Computed values

With r²SCAN shifted to the HSE06 gap, we obtain for CsRuV2O8 (cesium ruthenium vanadium oxide) (#12) a calculated onset above band gap of 0.00 eV, an onset of direct absorption at 10 per μm of 2.55 eV, a direct absorption at 589 nm of 0.00 per μm and an efficiency of an ideal solar cell 0.5 μm thick by direct absorption of 17.2 %. With r²SCAN+rVV10 shifted to the HSE06 gap, we obtain for NdPmBr3 (neodymium promethium bromide) (#12) (remark: 4f levels left out) a calculated onset above band gap of 0.16 eV, an onset of direct absorption at 10 per μm of 1.32 eV, a direct absorption at 589 nm of 26 per μm and an efficiency of an ideal solar cell 0.5 μm thick by direct absorption of 26.3 %. With r²SCAN+U shifted to the HSE06 gap, we obtain for NiMoF6 (nickel molybdenum fluoride) (#148) a calculated onset above band gap of 0.19 eV, an onset of direct absorption at 10 per μm of 3.81 eV, a direct absorption at 589 nm of 0.00 per μm and an efficiency of an ideal solar cell 0.5 μm thick by direct absorption of 2.9 %. Calculations on Ag2HfTi2S6 (P-31m) with r²SCAN shifted to the HSE06 gap yield a calculated onset above band gap of 0.04 eV, an onset of direct absorption at 10 per μm of 0.82 eV, a direct absorption at 589 nm of 10 per μm and an efficiency of an ideal solar cell 0.5 μm thick by direct absorption of 23.6 %. Calculations on ZnP4 (P41212) with r²SCAN shifted to the HSE06 gap yield a calculated onset above band gap of 0.04 eV, an onset of direct absorption at 10 per μm of 1.88 eV, a direct absorption at 589 nm of 11 per μm and an efficiency of an ideal solar cell 0.5 μm thick by direct absorption of 29.7 %. With r²SCAN+rVV10 shifted to the HSE06 gap, we obtain for AgHgBr3 (silver mercury bromide) (#36) a calculated onset above band gap of 0.59 eV, an onset of direct absorption at 10 per μm of 3.45 eV, a direct absorption at 589 nm of 0.064 per μm and an efficiency of an ideal solar cell 0.5 μm thick by direct absorption of 10.0 %. Calculations on CrHfTiO6 (P42nm) with r²SCAN+U shifted to the HSE06 gap yield a calculated onset above band gap of 0.05 eV, an onset of direct absorption at 10 per μm of 2.18 eV, a direct absorption at 589 nm of 7.9 per μm and an efficiency of an ideal solar cell 0.5 μm thick by direct absorption of 26.4 %. With r²SCAN+rVV10 shifted to the HSE06 gap, we obtain for Cs2Sc2HfSe6 (cesium scandium hafnium selenide) (#12) a calculated onset above band gap of 0.79 eV, an onset of direct absorption at 10 per μm of 2.87 eV, a direct absorption at 589 nm of 0.00 per μm and an efficiency of an ideal solar cell 0.5 μm thick by direct absorption of 4.8 %.